Calculated properties

At the TASK level, an O vacancy with added N near the interface of amorphous ZrO2 on amorphous Al2O3 (0.1 Å into the amorphous Al2O3 from interface 1) (remark: one site in one model; the same calculation in HSE06 missed its lab check) shows a (+2/0) charge transition level above the a-ZrO$_2$ VBM of 1.23 eV and a (0/-1) charge transition level above the a-ZrO$_2$ VBM of 1.47 eV.
According to HISS, an O vacancy near the interface of amorphous ZrO2 on amorphous SiO2 (0.3 Å into the amorphous SiO2 from interface 2, at a site bonded to 1 Si + 2 Zr) (remark: one site in one model; a metastable level in HSE06; the same calculation in HSE06 missed its lab check) has a (+1/0) charge transition level above the a-ZrO$_2$ VBM of 3.75 eV.